Within PET-OMat-S (machine-learned potential), orthorhombic Hf₃Co₆B₃Si₂Ge [Fmm2] is found to have a shear modulus (Hill average) of 116.6 GPa, a Young's modulus (Hill average) of 294.2 GPa, a highest zone-centre vibration of the computed cell of 542.7 cm⁻¹, an energy of mixing from HfCo2BSi and HfCo2BGe in the I4mm structure of 2.748 meV/atom, a Poisson's ratio (Hill average) of 0.262 and a longitudinal speed of sound in a polycrystal of 6.072 km/s.

The (11-20) surface of MgHgZn2S4 [R3m] (9.8 Å film) was studied in HSEsol, where its calculated smallest direct gap equals 2.637 eV.

Within r²SCAN, Ca substituting for Y in YAg2Si2 [I4/mmm] (1 in 5) is found to have a substitution energy of 0.6 eV.

Sc4RhCo2Zn [R-3m] was studied in PET-OMat-S (machine-learned potential), where its elastic constant C44 equals 48.23 GPa and its Poisson's ratio (Hill average) equals 0.307.

Within PET-OMat-S (machine-learned potential), the (110) surface plane of tetragonal V₃Al [P4/mmm] (10.8 Å film) is found to have a surface energy of 2.4 J/m².

A neutral Ga interstitial in La8AgGa2 [P-1] (33-atom cell) was studied in LDA (remark: doubtful: the average over energy may be far from the value at the Fermi level itself, and can even change the other way), where its density of states within about 0.4 eV of the Fermi level equals 1.015 states/eV per atom.

Pb substituting for Sn (8-fold site) in Zr5Sn4 [P63/mcm] (6.25% Pb) was studied in r²SCAN, where its density of states within about 0.4 eV of the Fermi level equals 0.550 states/eV per atom.

Within AM05, the (010) surface plane of monoclinic Cs₂K₂OsO₄ [C2/m] (12.8 Å film) is found to have an ionization energy of 1.6 eV.

Within r²SCAN, FeGa3 [P42/mnm] is found to have a calculated widest gap near the Fermi level of 0.608 eV and a calculated gap between filled and empty levels of 0.608 eV.

Within MS-B86bl, the (100) surface plane of tetragonal MnNiP [P4/nmm] (8.4 Å film) (remark: doubtful: it includes the strain energy of another functional's geometry) is found to have a surface energy of 1.3 J/m².

Within r²SCAN, Si_Fe× in tetragonal ScFe₄Si₂ [P4₂/mnm] (28-atom cell, from the pure elements) (remark: doubtful: it includes the strain energy of another functional's geometry) is found to have a formation energy of -0.8 eV.

Within SevenNet-l3i5 (machine-learned potential), BaSr2Fe2PbO9 [P-3m1] is found to have a highest zone-centre vibration of the computed cell of 570.3 cm⁻¹.